We ran HSE06 hybrid DFT on neutral V(O) (site 4 of 4) in Cd3MgO6Zn2 (R3, no. 146) (24-atom cell) and found that its calculated maximum gap around the Fermi energy is 1.635 eV and its calculated E_gap (HOMO-LUMO) is 1.635 eV.
We ran GW (G0W0@r2SCAN) on Al2As3In (P1, no. 1) and found that its calculated maximum gap around the Fermi energy is 1.795 eV and its calculated E_gap (HOMO-LUMO) is 1.795 eV.